Simulation summary

According to rev-vdW-DF2, a (100)-oriented tetragonal aluminium antimonide surface [I-4m2] (16.3-Å-thick slab) has a DOS near E_F (about ±0.2 eV) of 0.389 states/eV per atom.
According to GGA-PBE, orthorhombic RhPtO4 [Cmmm] has a DOS near E_F (about ±0.2 eV) of 0.655 states/eV per atom.
At the GGA-PBEsol level, orthorhombic Pd2Ni3 [Immm] shows a DOS near E_F (about ±0.2 eV) of 1.687 states/eV per atom, a spin polarization around the Fermi energy of -80.80 % and a max. atomic spin moment m_s of 0.785 μ_B.
According to GGA-PBE, the (001) surface of Ta2VSi6 [C222] (13.0 Å film) has a DOS near E_F (about ±0.2 eV) of 0.734 states/eV per atom.